1. Ta2VRu3 [P2/m]: DFT-PBE energetic preference for ferromagnetism over the lowest-lying alternative ordering 1 meV per magnetic atom
2. Cs2Cr7O16 [P-42m]: DFT-r2SCAN energetic preference for ferromagnetism over the lowest-lying alternative ordering -28 meV per magnetic atom
3. Ni2Pd3Au2O8 [P-1]: r2SCAN+U (remark: the magnetic order is undecided) energetic preference for ferromagnetism over the lowest-lying alternative ordering 1 meV per magnetic atom
4. Mn11Fe8CoB19 [P1]: DFT-r2SCAN energetic preference for ferromagnetism over the lowest-lying alternative ordering 35 meV per magnetic atom
5. Ba3Fe4CrO12 [C2]: r2SCAN+U energetic preference for ferromagnetism over the lowest-lying alternative ordering -318 meV per magnetic atom
6. SrMnHf2O6 [Cmcm]: r2SCAN+U energetic preference for ferromagnetism over the lowest-lying alternative ordering -6 meV per magnetic atom
7. Rb2NiPdF6 [I4/mmm]: r2SCAN+U energetic preference for ferromagnetism over the lowest-lying alternative ordering -15 meV per magnetic atom
8. EuRuGa2 [Cmcm]: DFT-r2SCAN energetic preference for ferromagnetism over the lowest-lying alternative ordering 6 meV per magnetic atom
9. Y3Mn4ZnGa [C2/m]: r2SCAN+rVV10 energetic preference for ferromagnetism over the lowest-lying alternative ordering -96 meV per magnetic atom
10. CrWF6 [R-3]: r2SCAN+rVV10 energetic preference for ferromagnetism over the lowest-lying alternative ordering 15 meV per magnetic atom
11. LaMnNi4 [P63/mmc]: DFT-r2SCAN energetic preference for ferromagnetism over the lowest-lying alternative ordering 101 meV per magnetic atom
12. Fe3O4 [I41/amd]: r2SCAN+U energetic preference for ferromagnetism over the lowest-lying alternative ordering -104.3 meV per magnetic atom
13. CoCr5S8 [I-4m2]: DFT-r2SCAN energetic preference for ferromagnetism over the lowest-lying alternative ordering -47 meV per magnetic atom
14. CoMoO(PO4) [C2/c]: r2SCAN+U energetic preference for ferromagnetism over the lowest-lying alternative ordering -36 meV per magnetic atom
15. FeO(OH)·2H2O [P21]: r2SCAN+rVV10 energetic preference for ferromagnetism over the lowest-lying alternative ordering -273 meV per magnetic atom
16. MnF4 [I41md]: r2SCAN+U energetic preference for ferromagnetism over the lowest-lying alternative ordering 1 meV per magnetic atom
17. Mn2Fe3Ti3O12 [P1]: r2SCAN+U energetic preference for ferromagnetism over the lowest-lying alternative ordering -71 meV per magnetic atom
18. CrVTe2I [Pnma]: DFT-r2SCAN energetic preference for ferromagnetism over the lowest-lying alternative ordering 14 meV per magnetic atom
19. MnCo3N [Pm-3m]: DFT-r2SCAN energetic preference for ferromagnetism over the lowest-lying alternative ordering 214 meV per magnetic atom
20. CrVSCl3 [C2/c]: r2SCAN+U+rVV10 energetic preference for ferromagnetism over the lowest-lying alternative ordering -60 meV per magnetic atom
21. Ca2Mn5Ga3 [I4/mmm]: DFT-r2SCAN (remark: the magnetic order is undecided) energetic preference for ferromagnetism over the lowest-lying alternative ordering -96 meV per magnetic atom
22. LiVTc2O6 [R3]: r2SCAN+U energetic preference for ferromagnetism over the lowest-lying alternative ordering -129 meV per magnetic atom
23. Mg2MnO3 [P2/c]: r2SCAN+U energetic preference for ferromagnetism over the lowest-lying alternative ordering -50 meV per magnetic atom
24. Fe4BeP [I422]: DFT-r2SCAN energetic preference for ferromagnetism over the lowest-lying alternative ordering 105 meV per magnetic atom